DFT results

Task: estimate the harmonic transition-state theory on RPBE//rev-vdW-DF2 result for the reaction Al(C2H5)(EtCp)* → Al(C2H5)* + (EtCp)* on Al/Co-terminated CoAl(110) (remark: the program warned about an electronic state; the saddle has no imaginary mode on a rigid slab).
Answer: log10 k_f(200 °C) in s⁻¹ 10.7, log10 k_f(300 °C) in s⁻¹ 11.1 and log10 k_f(400 °C) in s⁻¹ 11.4

Q: What does harmonic transition-state theory on RPBE//rev-vdW-DF2 give for cyclo[CCCHCHCHCH]* + * → cyclo[CCCCHCHCH]* + H* over Ir(211)?
A: The log10 k_f(200 °C) in s⁻¹ is 2.3, the log10 k_f(300 °C) in s⁻¹ is 4.2, the log10 k_f(400 °C) in s⁻¹ is 5.6 and the log₁₀(k_−1/s⁻¹), reverse step, per site with θ = 1 for each reacting adsorbate, T = 300 °C is 0.9.

Q: What does harmonic transition-state theory on optB88-vdW//rev-vdW-DF2 give for the reaction Mo(N(CH3)2)4* → Mo(CH3NCH2)(N(CH3)2)3* + H* on Mo(321) (remark: the same calculation in rev-vdW-DF2 missed its lab check on barriers; the barrier may be far too high, as the path may not begin at the reactant's lowest pose)?
A: The log10 k_f(200 °C) in s⁻¹ is 8.8, the log10 k_f(300 °C) in s⁻¹ is 9.5, the log10 k_f(400 °C) in s⁻¹ is 10.1, the log₁₀(k_−1/s⁻¹), reverse step, per site with θ = 1 for each reacting adsorbate, T = 300 °C is 1.2 and the common logarithm of the reaction probability per molecule striking the surface from the gas at 300 °C is 0.0.

Q: What does harmonic transition-state theory on rev-vdW-DF2 give for the reaction between adsorbed Al(CH₃CH(CH₂)CH₃)2 and adsorbed TaCl₅ yielding Al(CH₃CH(CH₂)CH₃)2Cl and TaCl₄ adsorbates on aluminum-terminated Al₃Ta(110) (remark: this method missed its lab check on barriers; a lower minimum lies just before the saddle)?
A: The log10 of the forward reaction rate per site in s⁻¹ at unit coverages and 200 °C is 10.8, the log10 of the forward reaction rate per site in s⁻¹ at unit coverages and 300 °C is 11.0 and the log10 of the forward reaction rate per site in s⁻¹ at unit coverages and 400 °C is 11.2.

Task: estimate the harmonic transition-state theory on RPBE//rev-vdW-DF2 result for decomposition of adsorbed CH₃CH(CH₂)NC(CH₃)NC(CH₂)CH₂ to adsorbed CH₃C(N)NC(CH₂)CH₂ and adsorbed CH₃CHCH₂ on the Cu(111) surface.
Answer: log10 k_f(200 °C) in s⁻¹ -0.9, log10 k_f(300 °C) in s⁻¹ 1.6, log10 k_f(400 °C) in s⁻¹ 3.5 and log₁₀(k_−1/s⁻¹), reverse step, per site with θ = 1 for each reacting adsorbate, T = 300 °C 1.7

Task: estimate the harmonic transition-state theory on optB88-vdW//rev-vdW-DF2 result for cleavage of chlorine from surface-bound AlCl₄, with AlCl₃ and Cl both staying adsorbed, on RuAl(100) terminated by aluminum (remark: the same calculation in rev-vdW-DF2 missed its lab check on barriers).
Answer: log10 k_f(200 °C) in s⁻¹ 10.7, log10 k_f(300 °C) in s⁻¹ 11.1, log10 k_f(400 °C) in s⁻¹ 11.3 and log₁₀(k_−1/s⁻¹), reverse step, per site with θ = 1 for each reacting adsorbate, T = 300 °C 10.0

Q: What does harmonic transition-state theory on RPBE//rev-vdW-DF2 give for the reaction Mo(OH)* → Mo* + OH* on Si-terminated Mo3Si(110)?
A: The log10 k_f(200 °C) in s⁻¹ is 3.3, the log10 k_f(300 °C) in s⁻¹ is 4.7, the log10 k_f(400 °C) in s⁻¹ is 5.8 and the log₁₀(k_−1/s⁻¹), reverse step, per site with θ = 1 for each reacting adsorbate, T = 300 °C is 10.4.

Task: estimate the harmonic transition-state theory on r²SCAN+rVV10//rev-vdW-DF2 result for the reaction N(CH3)3* → CH3N(CH2)CH3* + H* on Rh(111) (remark: the same calculation in rev-vdW-DF2 missed its lab check on barriers; the slab's lower magnetic state isn't used).
Answer: log10 k_f(200 °C) in s⁻¹ 6.9, log10 k_f(300 °C) in s⁻¹ 8.0, log10 k_f(400 °C) in s⁻¹ 8.7, log₁₀(k_−1/s⁻¹), reverse step, per site with θ = 1 for each reacting adsorbate, T = 300 °C 5.2 and common logarithm of the reaction probability per molecule striking the surface from the gas at 300 °C 0.0

Q: What does harmonic transition-state theory on RPBE//rev-vdW-DF2 give for the transfer of N(CH₃)₂ from adsorbed Mo(N(CH₃)₂)(NH₂) to the Mo/N-terminated β-Mo₂N(001) surface to leave adsorbed Mo(NH₂) (remark: the saddle has no imaginary mode on a rigid slab; an earlier saddle may be higher)?
A: The log10 k_f(200 °C) in s⁻¹ is -1.2, the log10 k_f(300 °C) in s⁻¹ is 1.3, the log10 k_f(400 °C) in s⁻¹ is 3.0 and the log₁₀(k_−1/s⁻¹), reverse step, per site with θ = 1 for each reacting adsorbate, T = 300 °C is 10.8.

Q: What does harmonic transition-state theory on rev-vdW-DF2 give for the reaction CoCp(CO)2* → Co(cyclo[CCHCHCHCH])(CO)2* + H* on Si-terminated CoSi2(111) precovered with 1.3 Co(Cp) per nm² (1.49 nm² cell) (remark: this method missed its lab check on clean surfaces' barriers; an adsorbed state may be short-lived)?
A: The log10 k_f(200 °C) in s⁻¹ is 6.8, the log10 k_f(300 °C) in s⁻¹ is 7.8 and the log10 k_f(400 °C) in s⁻¹ is 8.5.

Q: What does harmonic transition-state theory on RPBE//rev-vdW-DF2 give for CHNH_ad → CNH_ad + H_ad on IrSi (011) (Si-terminated, axes b < a < c)?
A: The log10 k_f(200 °C) in s⁻¹ is 1.8, the log10 k_f(300 °C) in s⁻¹ is 3.8, the log10 k_f(400 °C) in s⁻¹ is 5.2 and the log₁₀(k_−1/s⁻¹), reverse step, per site with θ = 1 for each reacting adsorbate, T = 300 °C is 7.0.

Task: estimate the harmonic transition-state theory on rev-vdW-DF2 result for the reaction CH2CHCH2* → CH2CHCH* + H* on Al/Ni-terminated NiAl(110) (remark: this method missed its lab check on barriers).
Answer: log10 k_f(200 °C) in s⁻¹ 4.7, log10 k_f(300 °C) in s⁻¹ 6.0, log10 k_f(400 °C) in s⁻¹ 7.0 and log₁₀(k_−1/s⁻¹), reverse step, per site with θ = 1 for each reacting adsorbate, T = 300 °C 6.9

Q: What does harmonic transition-state theory on RPBE//rev-vdW-DF2 give for the surface dissociation step Ti(NH₃)Br₄* + * → Ti(NH₂)Br₄* + H* on N/Ti-terminated TiN(100) (remark: a much lower path may exist)?
A: The log10 k_f(200 °C) in s⁻¹ is -4.7, the log10 k_f(300 °C) in s⁻¹ is -1.8, the log10 k_f(400 °C) in s⁻¹ is 0.3 and the log₁₀(k_−1/s⁻¹), reverse step, per site with θ = 1 for each reacting adsorbate, T = 300 °C is 4.4.

Task: estimate the harmonic transition-state theory on optB88-vdW//rev-vdW-DF2 result for the reaction TiCpCl3* → TiCl3* + (Cp)* on Al-terminated γ-TiAl(110) (remark: the same calculation in rev-vdW-DF2 missed its lab check on barriers; DFT didn't follow the whole path; the saddle is mainly another motion than the bond's breaking).
Answer: log10 k_f(200 °C) in s⁻¹ 1.3, log10 k_f(300 °C) in s⁻¹ 3.1, log10 k_f(400 °C) in s⁻¹ 4.5, log₁₀(k_−1/s⁻¹), reverse step, per site with θ = 1 for each reacting adsorbate, T = 300 °C 0.6 and common logarithm of the reaction probability per molecule striking the surface from the gas at 300 °C -4.6

Q: What does harmonic transition-state theory on rev-vdW-DF2 give for the reaction tmm* → CH2C(CH)CH2* + H* on Si-terminated tetragonal MoSi2(112) (tmm: trimethylenemethane) (remark: this method missed its lab check on barriers)?
A: The log10 k_f(200 °C) in s⁻¹ is 1.0, the log10 k_f(300 °C) in s⁻¹ is 3.1, the log10 k_f(400 °C) in s⁻¹ is 4.5 and the log₁₀(k_−1/s⁻¹), reverse step, per site with θ = 1 for each reacting adsorbate, T = 300 °C is 3.7.

Q: What does harmonic transition-state theory on RPBE//rev-vdW-DF2 give for the reaction Ti(N(CH3)2)3(Cp)* → Ti(N(CH3)2)2(Cp)* + N(CH3)2* on Al-terminated Al3Ti(110) (remark: the reactant is unbound in this method, so this means little)?
A: The log10 k_f(200 °C) in s⁻¹ is 2.1, the log10 k_f(300 °C) in s⁻¹ is 3.7 and the log10 k_f(400 °C) in s⁻¹ is 4.9.

Q: What does harmonic transition-state theory on rev-vdW-DF2 give for H–O bond scission of OH* to H* + O* over Ru(0001) (remark: this method missed its lab check on barriers)?
A: The log10 k_f(200 °C) in s⁻¹ is 4.6, the log10 k_f(300 °C) in s⁻¹ is 6.1, the log10 k_f(400 °C) in s⁻¹ is 7.1 and the log₁₀(k_−1/s⁻¹), reverse step, per site with θ = 1 for each reacting adsorbate, T = 300 °C is -0.7.

Q: What does harmonic transition-state theory on optB88-vdW//rev-vdW-DF2 give for the reaction SiCl* + H* → HCl* + Si* on Si-terminated MnP-type RhSi(011) (axes b < a < c) (remark: the same calculation in rev-vdW-DF2 missed its lab check on barriers)?
A: The log10 of the forward reaction rate per site in s⁻¹ at unit coverages and 200 °C is -1.5, the log10 of the forward reaction rate per site in s⁻¹ at unit coverages and 300 °C is 1.1, the log10 of the forward reaction rate per site in s⁻¹ at unit coverages and 400 °C is 2.9 and the log₁₀(k_−1/s⁻¹), reverse step, per site with θ = 1 for each reacting adsorbate, T = 300 °C is 8.6.

Task: estimate the harmonic transition-state theory on optB88-vdW//rev-vdW-DF2 result for the reaction AlH3I* + Cu* → AlH2I* + CuH* on Al-terminated θ-CuAl2(001) (remark: the same calculation in rev-vdW-DF2 missed its lab check on barriers; the surface itself rearranges).
Answer: log10 of the forward reaction rate per site in s⁻¹ at unit coverages and 200 °C 10.2, log10 of the forward reaction rate per site in s⁻¹ at unit coverages and 300 °C 10.8 and log10 of the forward reaction rate per site in s⁻¹ at unit coverages and 400 °C 11.2

Q: What does harmonic transition-state theory on RPBE//rev-vdW-DF2 give for CH₃C* → CH₃* + C* on the Ni-terminated δ-Ni₂Si(100) surface (b < a < c)?
A: The log10 k_f(200 °C) in s⁻¹ is 1.2, the log10 k_f(300 °C) in s⁻¹ is 3.4, the log10 k_f(400 °C) in s⁻¹ is 5.0 and the log₁₀(k_−1/s⁻¹), reverse step, per site with θ = 1 for each reacting adsorbate, T = 300 °C is 9.2.

Q: What does harmonic transition-state theory on rev-vdW-DF2 give for CH₃NCH₂* → CH₃NCH* + H* on the Si-terminated C54-TiSi₂(111) surface (remark: this method missed its lab check on barriers)?
A: The log10 k_f(200 °C) in s⁻¹ is 5.0, the log10 k_f(300 °C) in s⁻¹ is 6.4, the log10 k_f(400 °C) in s⁻¹ is 7.4, the log₁₀(k_−1/s⁻¹), reverse step, per site with θ = 1 for each reacting adsorbate, T = 300 °C is 7.1 and the common logarithm of the reaction probability per molecule striking the surface from the gas at 300 °C is 0.0.

Task: estimate the harmonic transition-state theory on RPBE//rev-vdW-DF2 result for the surface dissociation step AlClF₂* + * → AlF₂* + Cl* on Al/Rh-terminated RhAl(110).
Answer: log10 k_f(200 °C) in s⁻¹ 10.0, log10 k_f(300 °C) in s⁻¹ 10.4, log10 k_f(400 °C) in s⁻¹ 10.7, log₁₀(k_−1/s⁻¹), reverse step, per site with θ = 1 for each reacting adsorbate, T = 300 °C 9.8 and common logarithm of the reaction probability per molecule striking the surface from the gas at 300 °C 0.0

Q: What does harmonic transition-state theory on RPBE//rev-vdW-DF2 give for the elementary step SiH₃SiH₂SiH₂* + * → SiH₃SiH₂* + SiH₂* on tetragonal WSi₂(112) with Si termination?
A: The log10 k_f(200 °C) in s⁻¹ is 4.4, the log10 k_f(300 °C) in s⁻¹ is 5.8, the log10 k_f(400 °C) in s⁻¹ is 6.9 and the log₁₀(k_−1/s⁻¹), reverse step, per site with θ = 1 for each reacting adsorbate, T = 300 °C is 1.8.

Q: What does harmonic transition-state theory on RPBE//rev-vdW-DF2 give for the splitting of surface-bound CH₂CHCCH into surface-bound CHCHCCH and one hydrogen adatom on the nickel/silicon-terminated (010) face of NiSi (b the shortest axis, c the longest)?
A: The log10 k_f(200 °C) in s⁻¹ is 4.3, the log10 k_f(300 °C) in s⁻¹ is 5.9, the log10 k_f(400 °C) in s⁻¹ is 7.0, the log₁₀(k_−1/s⁻¹), reverse step, per site with θ = 1 for each reacting adsorbate, T = 300 °C is 5.2 and the common logarithm of the reaction probability per molecule striking the surface from the gas at 300 °C is 0.0.